First-principles data

- (1 0 0) Zr2Co2Au surface in P4/mbm, 6.9 Å film: DFT-LDA (remark: doubtful: it includes the strain energy of another functional's geometry) surface formation energy 2.53 J/m²
- (1 1 0) AgCu4Zn5 surface in P4/mmm, 8.1 Å film: DFT (PBEsol) surface formation energy 1.36 J/m²
- Ca2CrNbO6 in P21/c, (010) surface, 8.2 Å film: r2SCAN+rVV10 (remark: not the ground state; doubtful: it includes the strain energy of another functional's geometry) surface formation energy 1.75 J/m²
- (0 0 1) Na3Ca2BiO6 surface in Fddd, 5.0 Å film: DFT-LDA (remark: doubtful: it includes the strain energy of another functional's geometry) surface formation energy 1.21 J/m²
- (1 1 0) Ti6C3O2 surface in C2/m, 8.7 Å film: AM05 (remark: doubtful: it includes the strain energy of another functional's geometry) surface formation energy 3.00 J/m²
- (0 1 0) Cd3S2Te surface in Imm2, 19.3 Å film: r2SCAN meta-GGA surface formation energy 0.46 J/m²
- ScZrZn3 in Cmcm, (001) surface, 8.5 Å film: PET-OMat-S (machine-learned potential) surface formation energy 1.36 J/m²
- Co2Ag2Cu3 in C2/m, (100) surface, 8.5 Å film: r2SCAN meta-GGA (remark: doubtful: it includes the strain energy of another functional's geometry) surface formation energy 1.64 J/m²
- (11-20) VTi3C3N surface in R3m, 7.5 Å film: vdW-DF-cx (remark: doubtful: it includes the strain energy of another functional's geometry) surface formation energy 3.73 J/m²
- (0 1 0) FrRbO4 surface in C2/m, 6.4 Å film: MS0 (remark: doubtful: it includes the strain energy of another functional's geometry) surface formation energy 0.25 J/m²
- (1 0 0) Pt7Sn3 surface in C2/m, 15.2 Å film: rMS-RPBEl (remark: doubtful: it includes the strain energy of another functional's geometry) surface formation energy 0.89 J/m²
- (1 1 0) CaLaAuZn surface in F-43m, 10.3 Å film: r2SCAN+SOC surface formation energy 0.80 J/m²
- (11-20) Zr3TaC2N2 surface in R-3m, 8.0 Å film: PET-OMAD-S (machine-learned potential) surface formation energy 3.19 J/m²
- (1 0 0) Sr8Ag surface in I4/mmm, 6.8 Å film: r2SCAN meta-GGA surface formation energy 0.33 J/m²
- (1 0 0) TiTa surface in Cmmm, 4.6 Å film: DFT (PBEsol) surface formation energy 2.21 J/m²
- (1 1 0) NaCuC2 surface in P4/mmm, 13.1 Å film: DFT (PBEsol) surface formation energy 0.19 J/m²
- Pt5Sn in C2/m, (100) surface, 4.2 Å film: DFT (PBEsol) surface formation energy 2.19 J/m²
- (1 0 0) Rh4NiZn surface in C2/m, 13.0 Å film: DFT (PBEsol) surface formation energy 2.04 J/m²
- Mn4GeS8 in F-43m, (001) surface, 13.9 Å film: SevenNet-0 (machine-learned potential) surface formation energy 0.15 J/m²
- (0001) La3Co3Bi surface in P63/m, 8.5 Å film: HSE06 hybrid DFT (remark: doubtful: it includes the strain energy of another functional's geometry) surface formation energy 1.47 J/m²
- PdSe in R3m, (11-20) surface, 15.9 Å film: DFT (PBEsol) surface formation energy 0.56 J/m²
- (10-10) LiSnS2 surface in R-3m, 4.3 Å film: DFT-LDA (remark: doubtful: it includes the strain energy of another functional's geometry) surface formation energy 0.46 J/m²
- Ca2Pd4InSn in P-3m1, (10-10) surface, 3.9 Å film: HSE06 hybrid DFT (remark: doubtful: it includes the strain energy of another functional's geometry) surface formation energy 1.16 J/m²
- Ta4Mo in R-3m, (0001) surface, 4.7 Å film: MS0 surface formation energy 3.29 J/m²
- (1 1 0) VCrMnGe surface in F-43m, 6.1 Å film: r2SCAN meta-GGA (remark: doubtful) surface formation energy 1.71 J/m²
- MoRh5Ga4 in P4/mmm, (101) surface, 11.3 Å film: DFT (PBEsol) surface formation energy 2.32 J/m²
- Ni6Ge2Si in P-62m, (10-10) surface, 11.1 Å film: HSE12s (remark: doubtful: it includes the strain energy of another functional's geometry) surface formation energy 1.95 J/m²
- (10-10) Cs3F2Cl surface in P-3m1, 15.2 Å film: HSE06 hybrid DFT surface formation energy 0.28 J/m²
- (11-20) Cs2PdTeO6 surface in P-3m1, 12.8 Å film: vdW-DF2 (remark: doubtful: it includes the strain energy of another functional's geometry) surface formation energy 0.38 J/m²
- (1 0 0) Ti2TaAl9 surface in C2/m, 6.8 Å film: HSE06 hybrid DFT (remark: doubtful: it includes the strain energy of another functional's geometry) surface formation energy 1.71 J/m²
- (1 0 0) CaRhP surface in I41md, 8.2 Å film: PET-MAD-S 1.6 (machine-learned potential) surface formation energy 1.19 J/m²
- (10-10) ScPd2Ga surface in P63/mmc, 11.1 Å film: optB88-vdW (remark: doubtful: it includes the strain energy of another functional's geometry) surface formation energy 1.75 J/m²